Compound & Symmetry & System & Method & Remark & Result & expt. \\
\hline
tetragonal YPd₂Sb₂ & P4/nmm, tetragonal & - & LAK & doubtful: it includes the strain energy of another functional's geometry & heat of formation -0.63 eV/atom & - \\
cubic LaAlO3 & Pm-3m & -3% uniaxial strain along [111] & GW (G0W0@PBE) & - & calculated energy gap 4.57 eV & unstrained LaAlO3 (perovskite): band gap 5.6 eV (d-state bandgap) \\
trigonal Al₅GaP₆ & P31m, trigonal & (0001) in-plane biaxial strain of -1.6% & PET-MAD-S 1.6 (machine-learned potential) & - & lowest ω_opt(Γ) (< 0 if imaginary) 104.5 cm-1 & - \\
ScGeBiTe₄ & - & atomically thin sheet & r²SCAN & - & calculated energy gap 1.04 eV & - \\
Mg7ZnO8 & Cmmm & -2.25% uniaxial strain along [100] & rigid-ion Morse (force field) & - & E_strain 4.089 meV/atom; uniaxial stress (tension positive) -6.244 GPa & - \\
WVSeTe3 & P3m1 & -1.2% biaxial strain in the (0001) plane & r²SCAN & - & magnetization M 0.17 μB per atom & - \\
TiSnS₂Se₂ & - & atomically thin sheet, +1.5% in-plane biaxial strain & revPBE & doubtful: it includes the strain energy of another functional's geometry & E_strain -2.278 meV/atom & - \\
cubic Mo₂Co & Fm3̄m, cubic & under 1.5 GPa pressure & AM05 & - & density of states within about 0.2 eV of the Fermi energy 1.267 states/eV per atom & - \\